GGA-PBE run on HfGeSiO6 (P2) (remark: doubtful) finished: hole eff. mass (directional harmonic avg.) = 2.641 m_0
GGA-PBE run on Cs3CuF5 (P4/mbm) (remark: doubtful) finished: hole eff. mass (directional harmonic avg.) = 2.609 m_0
PBEsol+D3 run on Si2GeO6 (C222), -2% uniaxial strain along [100] (remark: doubtful) finished: hole eff. mass (directional harmonic avg.) = 2.432 m_0
GGA-PBEsol run on K2AuCl3 (P-3m1) (remark: doubtful) finished: hole eff. mass (directional harmonic avg.) = 1.477 m_0
r²SCAN run on SnGeN2 (Ima2), +1.5% biaxial (001) strain at constant perpendicular cell length finished: hole eff. mass (directional harmonic avg.) = 0.571 m_0
r²SCAN run on Zn2SSe (R3m) finished: hole eff. mass (directional harmonic avg.) = 0.365 m_0
GGA-PBEsol run on Zr2HfTiO8 (Immm) finished: hole eff. mass (directional harmonic avg.) = 1.994 m_0
GGA-PBEsol run on Ba2ZrTiO6 (Pmm2), under biaxial strain of -2% in the (001) plane (remark: doubtful) finished: hole eff. mass (directional harmonic avg.) = 1.264 m_0
GGA-PBE run on Cs4BiTaCl12 (R-3m), under biaxial strain of +0.5% in the (0001) plane finished: hole eff. mass (directional harmonic avg.) = 3.446 m_0, E_strained − E_unstrained = 0.064 meV/atom, average in-plane stress (tensile positive) = 0.053 GPa
PW91 run on CaCd2ZnO4 (Amm2) finished: hole eff. mass (directional harmonic avg.) = 0.462 m_0
SCAN run on Mg4SnSiO8 (F-43m) (remark: doubtful) finished: hole eff. mass (directional harmonic avg.) = 3.485 m_0
PBE+D3(BJ) run on Sn4S7Se (Cm), under biaxial strain of +3% in the (100) plane finished: hole eff. mass (directional harmonic avg.) = 0.366 m_0, E_strained − E_unstrained = 16.49 meV/atom, average in-plane stress (tensile positive) = 3.704 GPa
GGA-PBE run on SnSi2O6 (C222), in the GeSi2O6 lattice (remark: doubtful) finished: hole eff. mass (directional harmonic avg.) = 2.066 m_0
mBJ run on CsLiZnF4 (P4/mmm), at 4 GPa finished: hole eff. mass (directional harmonic avg.) = 1.868 m_0
revPBE run on K5SCl3 (P-62m) (remark: doubtful) finished: hole eff. mass (directional harmonic avg.) = 2.049 m_0
LDA run on Ca2OF2 (Cmmm), at 3 GPa (remark: doubtful) finished: hole eff. mass (directional harmonic avg.) = 2.496 m_0
GGA-PBEsol run on YGaN2 (R-3m) finished: hole eff. mass (directional harmonic avg.) = 0.681 m_0
r2SCAN+rVV10 run on NaP2SbSe6 (C2) finished: hole eff. mass (directional harmonic avg.) = 1.033 m_0
PBE+D3(BJ) run on W4S5Se3 (Pm), under biaxial strain of -0.5% in the (001) plane finished: hole eff. mass (directional harmonic avg.) = 0.731 m_0, E_strained − E_unstrained = 0.857 meV/atom, average in-plane stress (tensile positive) = -1.404 GPa
GGA-PBE run on Si2CO6 (C2), +2.4% strain along [010], no Poisson relaxation finished: hole eff. mass (directional harmonic avg.) = 2.558 m_0
r2SCAN+rVV10 run on MoW3S8 (Imm2), -3% biaxial (010) strain at constant perpendicular cell length finished: hole eff. mass (directional harmonic avg.) = 0.803 m_0, E_strained − E_unstrained = 33.96 meV/atom, average in-plane stress (tensile positive) = -10.55 GPa
RPBE run on Sc3BN4 (Pm), at 3 GPa finished: hole eff. mass (directional harmonic avg.) = 0.984 m_0
GGA-PBE run on K2Be2AsP (P-6m2) finished: hole eff. mass (directional harmonic avg.) = 0.377 m_0
PBE+U run on lanthanum copper oxysulfide (P4/nmm) finished: hole eff. mass (directional harmonic avg.) = 0.689 m_0
GGA-PBEsol run on GeSi2N4 (Imma), under biaxial strain of +1.6% in the (001) plane finished: hole eff. mass (directional harmonic avg.) = 0.687 m_0, E_strained − E_unstrained = 7.000 meV/atom, average in-plane stress (tensile positive) = 7.904 GPa
RPBE run on rock-salt barium selenide, uniaxial strain ∥ [111]: +2.4% finished: hole eff. mass (directional harmonic avg.) = 0.505 m_0
vdW-DF-C09 run on SnGe2SiO8 (Imm2) finished: hole eff. mass (directional harmonic avg.) = 1.328 m_0
r²SCAN run on alpha-quartz silica (P3_221) (remark: doubtful) finished: hole eff. mass (directional harmonic avg.) = 3.259 m_0
GGA-PBEsol run on Sc4AlGaN6 (C2/m) finished: hole eff. mass (directional harmonic avg.) = 0.435 m_0
GGA-PBE run on Ta3NbO10 (Pm), +3% shear strain between [100] and [010] finished: hole eff. mass (directional harmonic avg.) = 2.132 m_0, E_strained − E_unstrained = 2.320 meV/atom, tangential stress = 1.740 GPa
GGA-PBEsol run on Cs3AuS (P63/mmc) finished: hole eff. mass (directional harmonic avg.) = 3.463 m_0
mBJ run on In2AlN3 (P3m1), under biaxial strain of +2% in the (0001) plane finished: hole eff. mass (directional harmonic avg.) = 0.554 m_0